Computed values

| crystal | symmetry | functional | result |
|---|---|---|---|
| Pt₂CuAl | Pmmm | GGA-PBEsol | lowest optical phonon at the zone centre (negative if imaginary) 88.17 cm⁻¹; electron-phonon coupling constant λ 0.152; electrons' mean free path at 300 K 28.25 nm |
| La2AlSbTe6 | Cm | MACE-MPA-0+D3(BJ) (machine-learned potential) | formation energy -0.78 eV/atom |